Calculated properties

Formula  Case  Theory  Remark  ²⁷Al isotropic hyperfine coupling constant [MHz]  Axial part b of the aluminum-27 hyperfine interaction (A∥ = A_iso + 2b) [MHz]
theta-Al₂O₃  V(O)–N(O) complex, charge 0, spin 1/2, on the O site with 3 Al at a mean 1.83 Å and the O site with 4 Al at a mean 1.93 Å, about Cs symmetry, nucleus: Al with 4 O at 1.87 to 1.95 Å and 1 N at 1.89 Å, 3.43 Å from the atom with the most spin, mean of 2 alike  r2SCAN on HSE06 geometries  this charge is never the stable one; the isotropic part lacks core polarization  7.13  3.72
AlN  Ge(Al)–Be(Al) complex, charge +1, spin 1/2, about C1 symmetry, nucleus: Al with 4 N at 1.86 to 1.90 Å, 1.88 Å from the atom with the most spin  DFT-HSE06  the isotropic part lacks core polarization  -28.6  1.17